{"formula": "SnSi11", "sg": "#157", "case": "neutral interstitial hydrogen atom (H_i), supercell size: 36 atoms, chemical potential limit: Si-rich", "xc": "optPBE-vdW", "remark": "doubtful: it includes the strain energy of another functional's geometry", "defect formation energy [eV]": 1.48}
{"formula": "In4AlP2As3", "sg": "Cm", "case": "Hg substituting for In (site 2 of 4), 1 in 12", "xc": "PBEsol", "remark": "doubtful", "M_tot per cell [μB]": 0.108, "highest spin magnetic moment among all atomic sites [μB]": 0.009}
{"formula": "CuMnFe4O8", "sg": "F-43m", "case": "neutral Fe vacancy, 28-atom cell", "xc": "r²SCAN", "DOS near EF (about ±0.4 eV) [states/eV per atom]": 0.376, "spin polarization P close to the Fermi level [%]": 89.96, "M_tot per cell [μB]": 40, "highest spin magnetic moment among all atomic sites [μB]": 4.048}
{"formula": "MoNi4", "sg": "#12", "xc": "PBEsol", "bulk modulus [GPa]": 226}
{"formula": "RhAl8", "sg": "I4/mmm", "case": "(110) surface, 11.9 Å film", "xc": "PBEsol", "DOS near EF (about ±0.2 eV) [states/eV per atom]": 0.518}
{"formula": "Sc3PtGa5 (10-10) surface", "sg": "#189", "case": "film 17.2 angstroms in thickness", "xc": "r2SCAN+SOC", "vacuum work function [eV]": 3.82}
{"formula": "Rb2AsOF5", "sg": "#107", "xc": "PBEsol", "calculated largest energy gap near the Fermi level [eV]": 3.453, "calculated electronic gap between occupied and empty levels [eV]": 3.453}
{"formula": "Ca2Pd3AuSi4", "sg": "#115", "xc": "WC", "DOS near EF (about ±0.4 eV) [states/eV per atom]": 0.466}
{"formula": "Ag2SnS2Te (100) surface", "sg": "#36", "case": "film 18.4 angstroms in thickness", "xc": "HSE06", "mean nearest-neighbor separation [angstrom]": 2.486, "film thickness (nucleus to nucleus) [angstrom]": 16.66, "minimum atomic pair distance r_min [angstrom]": 2.373}
{"formula": "Ta3Nb13", "sg": "#38", "xc": "r²SCAN", "a [angstrom]": 6.606, "length of lattice vector b [angstrom]": 9.342, "c-axis lattice parameter [angstrom]": 9.348}
{"formula": "HgZn3S3Se", "sg": "#160", "case": "neutral zinc-on-mercury antisite (Zn_Hg), 32-atom supercell, referenced to the pure elements", "xc": "r2SCAN+rVV10+SOC", "remark": "doubtful: it includes the strain energy of another functional's geometry", "defect formation energy [eV]": -1.39}
{"formula": "Ba2Se3S", "sg": "#1", "xc": "PBEsol", "calculated largest energy gap near the Fermi level [eV]": 0.667, "calculated electronic gap between occupied and empty levels [eV]": 0.667}
{"formula": "Ga2Al5P4Sb3", "sg": "#160", "case": "tin atom occupying an aluminum lattice site (Sn_Al) (site 1 of 5), 5% Sn doping", "xc": "r²SCAN", "remark": "doubtful: the k-mesh, or the interpolation on it, may be too coarse", "average distance from the dopant site to its 4 nearest neighbors [angstrom]": 2.581}
{"formula": "InGa7Te3Se5", "sg": "#156", "case": "tin atom occupying a gallium lattice site (Sn_Ga) (site 3 of 7), substitution level 1/21", "xc": "LDA", "remark": "doubtful", "M_tot per cell [μB]": 0.000, "highest spin magnetic moment among all atomic sites [μB]": 0.000}
{"formula": "Al5N4P", "sg": "#119", "case": "neutral aluminum monovacancy (V_Al) (site 3 of 3), 50 atoms per supercell", "xc": "r²SCAN", "average outward displacement of the defect's nearest neighbors [angstrom]": 0.273, "greatest distance moved by any host atom [angstrom]": 0.273}
{"formula": "HfZr2Ag", "sg": "#123", "xc": "r2SCAN+D3(BJ)-ATM", "calculated E_gap [eV]": 0.00}